- rhombohedral K3Y3ZrS8 (space group R-3m, #166): r2SCAN+rVV10 calculated least direct gap 2.20 eV
- CaV2(HPO4)(PO4)2 (space group P21/c): r2SCAN+U electron density of states mass 11 m_e, effective density of conduction states at 300 K 9.7e+20 per cm³, distance to the next conduction band of its spin 0.00 eV, hole mass 21 m_e, hole density of states mass 13 m_e, effective density of valence states at 300 K 1.2e+21 per cm³
- orthorhombic LaNb2O6Cl (space group Pnma, #62): r2SCAN meta-GGA electrons per atom (filled shells, La 5d) 1.1, band centre from the valence band top (filled shells, La 5d) -2.36 eV, electrons per atom (filled shells, La 4f) 0.2, band centre from the valence band top (filled shells, La 4f) -1.51 eV, electrons per atom (filled shells, Nb 4d) 2.5, band centre from the valence band top (filled shells, Nb 4d) -3.47 eV
- rhombohedral BiNi2SnO6 (space group R3, #146): r2SCAN+U gap slope with pressure -0.4 meV/GPa, calculated gap slope with log volume 0.06 eV, calculated least direct gap slope with log volume -0.58 eV, log moment slope with log volume 0.12, hydrostatic bulk modulus 157 GPa
- Mn3Cr2Si3O12 (space group Ia-3d): r2SCAN+SOC orbital moments (spins along a, Cr) -0.025 μB
- cubic RuRhGaGe (space group F-43m, #216): r2SCAN meta-GGA permittivity at 633 nm (ε1) 4.4, permittivity at 633 nm (ε2) 19
- tetragonal BiCoPa2O8 (space group I-4, #82): r2SCAN+U energy above hull 98 meV/atom, density 9.09 g/cm³, formation energy with spin-orbit coupling -2.752 eV/atom
- BaSr5Bi4 (space group C2/m): r2SCAN+rVV10 interband ε2 (3 eV) 12, interband ε2 (5 eV) 7.1
- orthorhombic SrY2Se3 (space group Immm, #71): r2SCAN+rVV10 states at the Fermi level 0.38 per eV per atom
- tetragonal SrCaIr2N2 (space group P-4m2, #115): r2SCAN meta-GGA interband ε2 (3 eV) 8.2, interband ε2 (5 eV) 3.6
- Y2Cu2O5 (space group Pna21): r2SCAN meta-GGA bulk over shear modulus 2.45, longitudinal sound speed 6.09 km/s, transverse sound speed 3.13 km/s, mean sound speed 3.51 km/s, Debye temperature 443 K, minimum lattice thermal conductivity 1.2 W/(m K)
- tetragonal YSc2Rh3 (space group P4/mmm, #123): r2SCAN meta-GGA reflectance (450 nm) 30 %, reflectance (550 nm) 46 %, reflectance (633 nm) 54 %, reflectance (650 nm) 55 %
- Pd8SnSb2 (space group Cm): r2SCAN meta-GGA calculated band gap 0.00 eV
- monoclinic Ni2Pd5Au5 (space group C2/m, #12): r2SCAN meta-GGA mean Bader basin volume (Ni) 11.1 Å³, mean Bader basin volume (Pd) 15.2 Å³, mean Bader basin volume (Au) 17.4 Å³
- orthorhombic Fe3Ni2Ir (space group Cmmm, #65): r2SCAN meta-GGA calculated band gap 0.00 eV
- monoclinic Sr2SnIrO6 (space group P2_1/c, #14): HSE06 hybrid DFT calculated band gap 1.57 eV
- rhombohedral Na4Tm3ScTe8 (space group R-3m, #166): r2SCAN+rVV10 electron effective mass 0.60 electron masses
- orthorhombic Co2S3 (space group Pbcn, #60): r2SCAN meta-GGA bulk modulus 148 GPa
- orthorhombic La3Cu3In (space group Cmcm, #63): r2SCAN meta-GGA permittivity at 633 nm (ε1) -8.9, permittivity at 633 nm (ε2) 18
- triclinic CsTiPSe5 (space group P-1, #2): r2SCAN+rVV10 electrons per atom (filled shells, Cs 5p) 6.0, band centre from the valence band top (filled shells, Cs 5p) -7.69 eV, electrons per atom (filled shells, Ti 3d) 2.6, band centre from the valence band top (filled shells, Ti 3d) -2.07 eV, electrons per atom (filled shells, P 3p) 3.0, electrons per atom (filled shells, Se 4p) 4.5
- cubic BaCuP (space group P2_13, #198): HSE06 hybrid DFT calculated band gap 1.50 eV
- trigonal NaTlOsF6 (space group P312, #149): r2SCAN meta-GGA other spins edge below the valence band top 0.61 eV, other spins edge above the conduction band bottom 1.81 eV
- tetragonal Ag2AuVS4 (space group I-42m, #121): r2SCAN meta-GGA formation energy -0.41 eV per atom
- HfNi2Ga5 (space group I4/mmm): r2SCAN meta-GGA states at the Fermi level 0.30 per eV per atom
- tetragonal Dy5Au2Sb (space group I4/mcm, #140): r2SCAN meta-GGA electrons per atom (filled shells, Dy 5d) 2.1, band centre from the Fermi level (filled shells, Dy 5d) -1.94 eV, electrons per atom (filled shells, Au 5d) 9.5, band centre from the Fermi level (filled shells, Au 5d) -5.24 eV, electrons per atom (filled shells, Sb 5s) 1.5, band centre from the Fermi level (filled shells, Sb 5s) -9.81 eV
- Mg2Au9Zn (space group P4/mmm): r2SCAN meta-GGA interband ε2 (0.5 eV) 67, interband ε2 (0.75 eV) 24, interband ε2 (1 eV) 11, interband ε2 (1.25 eV) 6.3, interband ε2 (1.5 eV) 4.3, interband ε2 (2 eV) 5.8
- triclinic Ca2ZrTiGe2O10 (space group P-1, #2): r2SCAN meta-GGA distance to the next valence band 0.11 eV
- trigonal InGaF6 (space group P-31c, #163): r2SCAN meta-GGA shear modulus 35.0 GPa, Young's modulus 83.5 GPa, Poisson ratio 0.19, density 4.92 g/cm³, hydrostatic bulk modulus 42.8 GPa, universal anisotropy index 1.3
- Cu2HgSnTeS3 (space group Cm): r2SCAN meta-GGA interband ε2 (3 eV) 5.1, interband ε2 (5 eV) 8.0
- CsK2ScI6 (space group R3): r2SCAN+rVV10 calculated least direct gap 2.97 eV, calculated band gap with spin-orbit coupling 2.71 eV
- monoclinic LaGaSe2 (space group Pm, #6): r2SCAN+rVV10 gap slope with pressure -17.7 meV/GPa, calculated gap slope with log volume 1.15 eV, calculated least direct gap slope with log volume 0.51 eV, hydrostatic bulk modulus 64.8 GPa
- orthorhombic K4Nb2OS10 (space group Pca2_1, #29): r2SCAN+rVV10 electrons per atom (filled shells, S 3p) 4.4, band centre from the valence band top (filled shells, S 3p) -2.70 eV